Simulation summary

LAK gives tetragonal VMnAl in I4mm a density of states within about 0.2 eV of the Fermi level of 0.847 states/eV per atom and a mean Fermi velocity of 2.666 10⁵ m/s.

DFT-LDA gives monoclinic ordered PtGe0.5Si0.5 in Cm (on the lattice of Sn2GeSi) a density of states within about 0.2 eV of the Fermi level of 0.418 states/eV per atom.